According to HSE06, C<sub>B</sub>-O<sub>N</sub> in c-BN (charge +1, spin 1/2, about C3v symmetry, nucleus: B with 4 N at 1.55 to 1.60 Å, 2.57 Å from the atom with the most spin, mean of 6 alike) (remark: in a test radical the isotropic part was over 25% off the all-electron value) has an isotropic ¹¹B hyperfine coupling a of 5.73 MHz and an axial ¹¹B hyperfine coupling b (A∥ = a + 2b) of 1.39 MHz. At the DD-PBE0 on HSE06 geometries level, Al<sub>Si</sub>-B<sub>Si</sub> in 4H-SiC (4H polytype, charge -1, spin 1/2, on the hexagonal site of Si and the quasi-cubic site of Si, about Cs symmetry, nucleus: B with 3 C at 1.60 to 1.66 Å, part of the defect, 2.5 Å from the atom with the most spin) shows an isotropic ¹¹B hyperfine coupling a of -0.26 MHz, an axial ¹¹B hyperfine coupling b (A∥ = a + 2b) of 0.67 MHz, a quadrupole coupling eQVzz/h of ¹¹B of 3.74 MHz and a net spin on the atom (in its Voronoi cell) of 0.007 electrons. According to DD-PBE0 on HSE06 geometries, B on Ga's site next to Li on Ga's site in wurtzite GaN in P63mc (charge -1, spin 1/2, about C1 symmetry, nucleus: B with 4 N at 1.61 to 1.66 Å, part of the defect, 1.61 Å from the atom with the most spin) has an isotropic ¹¹B hyperfine coupling a of -20.9 MHz, an axial ¹¹B hyperfine coupling b (A∥ = a + 2b) of 2.57 MHz, a quadrupole coupling eQVzz/h of ¹¹B of 0.23 MHz and a net spin on the atom (in its Voronoi cell) of -0.011 electrons.